Simulation summary

| compound | symmetry | system | experiment | functional | remark | result |
|---|---|---|---|---|---|---|
| SnRh2Ir(100) surface | I4/mmm | 7.9-Å-thick slab | - | r2SCAN | - | N(E) within ~0.2 eV of EF 0.815 states/eV per atom |
| L10 NiFe | P4/mmm | - | Fe0.5Ni0.5 (alloy, Fm-3m): ordered moment 2.6 μB (for Fe, neutron diffraction and magnetometry) | r2SCAN | - | N(E) within ~0.2 eV of EF 0.557 states/eV per atom; ⟨vF⟩ 5.481 10⁵ m/s; spin polarization near the Fermi level -52.32 %; highest spin magnetic moment among all atomic sites 2.886 μB |
| Ni(111) surface | Fm-3m | 8.1-Å-thick slab | - | WC | - | N(E) within ~0.2 eV of EF 1.817 states/eV per atom; spin polarization near the Fermi level -80.62 %; highest spin magnetic moment among all atomic sites 0.717 μB |
| ZrNb2CN2 | Immm | (010) surface, 9.0 Å film | - | r²SCAN+rVV10 | doubtful: the k-mesh, or the interpolation on it, may be too coarse | N(E) within ~0.2 eV of EF 0.427 states/eV per atom |
| NiAs-type SnPt(11-20) surface | - | 8.2-Å-thick slab | - | revPBE | - | N(E) within ~0.2 eV of EF 0.593 states/eV per atom |
| ordered Zr0.5Ti0.5N | P-6m2 | - | - | r2SCAN | - | N(E) within ~0.2 eV of EF 0.281 states/eV per atom |
| CaYAgGe | C2/m | - | - | rev-vdW-DF2 | - | N(E) within ~0.2 eV of EF 0.620 states/eV per atom |
| CuMgO2 | Pmn2_1 | - | - | PBEsol | - | N(E) within ~0.2 eV of EF 0.666 states/eV per atom; spin polarization near the Fermi level -50.05 %; highest spin magnetic moment among all atomic sites 0.473 μB |
| ZrHfCN | R3m | - | - | r2SCAN | - | N(E) within ~0.2 eV of EF 0.226 states/eV per atom; ⟨vF⟩ 8.956 10⁵ m/s |
| Sn2Co(101) surface | I4/mcm | 8.2-Å-thick slab | - | r²SCAN+rVV10 | - | N(E) within ~0.2 eV of EF 0.628 states/eV per atom |
| Ga2InAu2(0001) surface | P6_3/mmc | 13.2-Å-thick slab | - | PBE | doubtful | N(E) within ~0.2 eV of EF 0.430 states/eV per atom |
| HfWSe4 | Cm | - | - | rev-vdW-DF2 | - | N(E) within ~0.2 eV of EF 0.539 states/eV per atom |
| alpha-Sr2VO4 | I4/mmm | - | - | r2SCAN | - | N(E) within ~0.2 eV of EF 0.284 states/eV per atom; spin polarization near the Fermi level 94.71 %; highest spin magnetic moment among all atomic sites 0.784 μB |
| TiMo2 | P21/m | (010) surface, 6.6 Å film | - | PBEsol | - | N(E) within ~0.2 eV of EF 1.089 states/eV per atom |
| body-centered cubic Mo(001) surface | - | 6.3-Å-thick slab | - | optB88-vdW | - | N(E) within ~0.2 eV of EF 1.256 states/eV per atom |
| NiPdSi2(010) surface | Pmc2_1 | 5.8-Å-thick slab | - | PBE | - | N(E) within ~0.2 eV of EF 0.538 states/eV per atom |